{"compound": "Hf2Se3S", "system": "ultrathin sheet", "method": "optB88-vdW", "remark": "doubtful: it includes the strain energy of another functional's geometry", "ΔE_mix vs. isostructural 2D HfS2 and 2D HfSe2 [meV atom⁻¹]": 0.765}
{"compound": "Hf2SeS3", "system": "sheet", "method": "HSE03", "remark": "doubtful: it includes the strain energy of another functional's geometry", "ΔE_mix vs. isostructural 2D HfS2 and 2D HfSe2 [meV atom⁻¹]": 1.138}
{"compound": "Hf3Se5S", "system": "ultrathin sheet", "method": "DFT (PBEsol)", "remark": "doubtful: the cell and its end members may not have kept one structure", "ΔE_mix vs. isostructural 2D HfS2 and 2D HfSe2 [meV atom⁻¹]": -1.239}
{"compound": "Hf4Se5S3", "system": "ultrathin sheet", "method": "WC", "remark": "doubtful: it includes the strain energy of another functional's geometry", "ΔE_mix vs. isostructural 2D HfS2 and 2D HfSe2 [meV atom⁻¹]": 0.772}